A neutral vacant Pd site (site 1 of 2) in AuPd4Sc5 (P4/mmm, tetragonal) (40 atoms/cell) was studied in r²SCAN-L, where its density of states within about 0.4 eV of the Fermi energy equals 0.747 states/eV per atom.
Ni substituting for Ag in Au6Ag (P4/mmm) (1 in 4) was studied in GGA-PBEsol, where its ΔE_sub equals 0.47 eV.
Within GGA-PBEsol, the (10-11) face of Co2FeNi2 (R-3m, rhombohedral) (8.5 Å thick film) is found to have an average nearest-neighbor distance ⟨dNN⟩ of 2.400 Å, a slab thickness d between the centres of the outermost atoms of 7.845 Å and a smallest interatomic separation of 2.354 Å.
A neutral Pt antisite on the Mg site (site 1 of 2) in AlMg4Pt5 (P4/mmm, tetragonal) (40 atoms/cell) was studied in HSEsol, where its density of states within about 0.4 eV of the Fermi energy equals 0.238 states/eV per atom.
A substitutional Sn impurity at the Si site (4-fold site) in Pt2ScSi2 (P4/nmm, tetragonal) (1 out of 16) was studied in GGA-PBEsol, where its ΔE_sub equals 1.16 eV.
Within HSE, a neutral C antisite on the Ge site (site 2 of 5) in C3Ge5Si5Sn3 (Pm, monoclinic) (32 atoms/cell) is found to have a density of states within about 0.4 eV of the Fermi energy of 0.069 states/eV per atom.
The (010) surface of Rb2ZrCl4Br2 (C2/m) (7.2 Å film) was studied in r²SCAN, where its surface energy per unit area equals 0.09 J/m².
Within GGA-PBEsol, CoIrSc2 (P4/mmm, tetragonal) is found to have a density of states within about 0.4 eV of the Fermi energy of 0.414 states/eV per atom, an electron spin polarization in an energy window around EF of 11.81 % and a maximum atom-resolved spin moment of 0.332 μB.